Within PBE, the (110) CdO2Zn surface (P4/mmm) (6.9 Å film) is found to have a ⟨d_NN⟩ of 2.196 angstrom, a distance between the top and bottom atomic planes of the slab of 4.804 angstrom and a closest atom–atom distance of 2.089 angstrom. the (100) N4Nb3Ta surface (Imm2) (5.9 Å film) was studied in PBEsol, where its ⟨d_NN⟩ equals 2.060 angstrom, its distance between the top and bottom atomic planes of the slab equals 4.372 angstrom and its closest atom–atom distance equals 1.988 angstrom. the (111) L12 Ir3Zr surface (Pm-3m) (9.2 Å film) was studied in PBE, where its ⟨d_NN⟩ equals 2.750 angstrom, its distance between the top and bottom atomic planes of the slab equals 6.853 angstrom and its closest atom–atom distance equals 2.730 angstrom. A two-dimensional crystal of GeS5Se3Sn3 was studied in PBEsol, where its ⟨d_NN⟩ equals 2.537 angstrom, its z_max − z_min of the atomic positions equals 3.351 angstrom, its unit-cell edge length a equals 3.646 angstrom, its cell length b equals 12.59 angstrom, its average distance from Sn to its 6 nearest neighbors equals 2.613 angstrom and its average distance from Ge to its 6 nearest neighbors equals 2.485 angstrom. The (010) surface of ZrRuP (Pnma) (7.7 Å film) was studied in PBEsol, where its ⟨d_NN⟩ equals 2.464 angstrom, its distance between the top and bottom atomic planes of the slab equals 5.851 angstrom and its closest atom–atom distance equals 2.293 angstrom. Within PBEsol, the (010) surface of HfTiO4 (P21212) (5.1 Å film) is found to have a ⟨d_NN⟩ of 1.858 angstrom, a distance between the top and bottom atomic planes of the slab of 4.089 angstrom and a closest atom–atom distance of 1.793 angstrom. Within LDA, the (010) surface of CdHgZnS3 (Imm2) (5.9 Å film) is found to have a ⟨d_NN⟩ of 2.375 angstrom, a distance between the top and bottom atomic planes of the slab of 4.356 angstrom and a closest atom–atom distance of 2.269 angstrom. Within PBE, a two-dimensional crystal of BaBi4O8Sr is found to have a ⟨d_NN⟩ of 2.156 angstrom, a z_max − z_min of the atomic positions of 6.559 angstrom, a unit-cell edge length a of 4.407 angstrom, a cell length b of 6.822 angstrom, an average distance from Sr to its 7 nearest neighbors of 2.694 angstrom and an average distance from Ba to its 7 nearest neighbors of 2.783 angstrom. Within PBE, a two-dimensional crystal of GeSn2Te6 is found to have a ⟨d_NN⟩ of 2.902 angstrom, a z_max − z_min of the atomic positions of 3.611 angstrom, a unit-cell edge length a of 3.984 angstrom, a cell length b of 21.08 angstrom and an average distance from Te to its 3 nearest neighbors of 2.924 angstrom. Within PBEsol, the (110) SeZn surface (12.0 Å film) is found to have a ⟨d_NN⟩ of 2.404 angstrom, a distance between the top and bottom atomic planes of the slab of 10.33 angstrom and a closest atom–atom distance of 2.379 angstrom. The (11-20) surface of SrMg2N2 (P-3m1) (7.3 Å film) was studied in PBE, where its ⟨d_NN⟩ equals 2.185 angstrom, its distance between the top and bottom atomic planes of the slab equals 5.530 angstrom and its closest atom–atom distance equals 2.074 angstrom. the (10-10) wurtzite MgSe surface (11.0 Å film) was studied in PBEsol, where its ⟨d_NN⟩ equals 2.516 angstrom, its distance between the top and bottom atomic planes of the slab equals 8.960 angstrom and its closest atom–atom distance equals 2.450 angstrom. Within PBEsol, a thin (111)-oriented layer of Co (about 10 Å thick, with Fe for the outermost Co) is found to have a ⟨d_NN⟩ of 2.444 angstrom, a z_max − z_min of the atomic positions of 8.061 angstrom and a nearest-neighbour separation between a substitutional atom and the host film of 2.481 angstrom. The (11-20) surface of TlAuP2 (R3m) (6.1 Å film) was studied in PBEsol, where its ⟨d_NN⟩ equals 2.346 angstrom, its distance between the top and bottom atomic planes of the slab equals 4.983 angstrom and its closest atom–atom distance equals 2.149 angstrom. the (010) Co5NiRu surface (Cm) (5.1 Å film) was studied in PBE, where its ⟨d_NN⟩ equals 2.392 angstrom, its distance between the top and bottom atomic planes of the slab equals 3.635 angstrom and its closest atom–atom distance equals 2.364 angstrom. The (0001) surface of B6P (R-3m) (7.9 Å film) was studied in r2SCAN, where its ⟨d_NN⟩ equals 1.725 angstrom, its distance between the top and bottom atomic planes of the slab equals 6.396 angstrom and its closest atom–atom distance equals 1.585 angstrom. the (001) AuBe surface (P2_13) (7.0 Å film) was studied in r2SCAN, where its ⟨d_NN⟩ equals 2.362 angstrom, its distance between the top and bottom atomic planes of the slab equals 5.327 angstrom and its closest atom–atom distance equals 2.336 angstrom. A thin (001)-oriented layer of MoSi2 (about 8 Å thick, with Al for the outermost Si) was studied in LDA, where its ⟨d_NN⟩ equals 2.571 angstrom, its z_max − z_min of the atomic positions equals 6.508 angstrom and its nearest-neighbour separation between a substitutional atom and the host film equals 2.587 angstrom. the (11-20) FeNi surface (R-3m) (3.7 Å film) was studied in PBEsol, where its ⟨d_NN⟩ equals 2.359 angstrom, its distance between the top and bottom atomic planes of the slab equals 2.350 angstrom and its closest atom–atom distance equals 2.290 angstrom. Within PBEsol, the (111) Pd surface (17.9 Å film) is found to have a ⟨d_NN⟩ of 2.739 angstrom, a distance between the top and bottom atomic planes of the slab of 15.68 angstrom and a closest atom–atom distance of 2.738 angstrom. Within PBE, the (100) surface of HfTiN (Pmn21) (4.7 Å film) is found to have a ⟨d_NN⟩ of 2.025 angstrom, a distance between the top and bottom atomic planes of the slab of 3.099 angstrom and a closest atom–atom distance of 1.936 angstrom. Within PBE, the (11-20) 2H-CuGaO2 surface (7.6 Å film) is found to have a ⟨d_NN⟩ of 1.880 angstrom, a distance between the top and bottom atomic planes of the slab of 6.151 angstrom and a closest atom–atom distance of 1.850 angstrom. Within PBE+D3(BJ), a sheet of HfZr2TaS8 (P2) (1 layer) is found to have a ⟨d_NN⟩ of 2.501 angstrom, a z_max − z_min of the atomic positions of 3.014 angstrom, a unit-cell edge length a of 6.155 angstrom and a cell length b of 7.102 angstrom. A thin (110)-oriented layer of W (about 13 Å thick, with Ag for the outermost W) was studied in PBEsol, where its ⟨d_NN⟩ equals 2.708 angstrom, its z_max − z_min of the atomic positions equals 11.30 angstrom and its nearest-neighbour separation between a substitutional atom and the host film equals 2.829 angstrom.